Simulation summary

Al(110) on Zr₉S₂(110)
functional: r2SCAN+rVV10
ideal work of separation (W_sep): 3.52 J/m^2
d_min (film–substrate): 2.66 angstrom
Φ(Al) − Φ(Zr₉S₂): 0.647 eV

Ag(100) on InSe(0001) [P-6m2]
functional: r2SCAN+rVV10
remark: this method failed a lab check: work of separation
ideal work of separation (W_sep): 0.592 J/m^2

Al(100) on Nd₂O₂Se(01-11)
functional: r2SCAN+rVV10
remark: this method failed a lab check: work of separation
ideal work of separation (W_sep): 0.911 J/m^2

P63/mmc WSe2(0001) on F-43m GaN(111)A
functional: r2SCAN+rVV10
ideal work of separation (W_sep): 0.583 J/m^2
d_min (film–substrate): 2.81 angstrom
interface dipole barrier: 0.117 eV

RbNdO₂(10-14) on SrTiO₃(110)
functional: r2SCAN+rVV10
ideal work of separation (W_sep): 0.627 J/m^2
d_min (film–substrate): 2.47 angstrom
interface dipole barrier: -1.54 eV

MnAs(10-11) on ZrS₂(0001)
functional: r2SCAN+rVV10
remark: this method failed a lab check: work of separation
ideal work of separation (W_sep): 0.895 J/m^2

PtTe(0001) on LiGa(111)
functional: r2SCAN+rVV10
ideal work of separation (W_sep): 0.744 J/m^2
d_min (film–substrate): 2.60 angstrom
Φ(PtTe) − Φ(LiGa): 1.55 eV

Ar(100) on ferroelectric orthorhombic ZrO₂(100)
functional: r2SCAN+rVV10
ideal work of separation (W_sep): 0.175 J/m^2
d_min (film–substrate): 3.42 angstrom
interface dipole barrier: -0.482 eV

Im-3m Cr(100) on F-43m AlP(110)
functional: r2SCAN+rVV10
remark: this method failed a lab check: work of separation
ideal work of separation (W_sep): 2.10 J/m^2

Au(100) on ThGe(100)
functional: r2SCAN+rVV10
ideal work of separation (W_sep): 2.42 J/m^2
d_min (film–substrate): 2.48 angstrom
Φ(Au) − Φ(ThGe): 1.29 eV

MgMoN₂(0001) on MoSe₂(0001)
functional: r2SCAN+rVV10
ideal work of separation (W_sep): 0.946 J/m^2
d_min (film–substrate): 2.71 angstrom
interface dipole barrier: -1.13 eV

P63/mmc Ti2AlN(0001) on P63mc CdSe(0001)A
functional: r2SCAN+rVV10
remark: this method failed a lab check: work of separation
ideal work of separation (W_sep): 2.74 J/m^2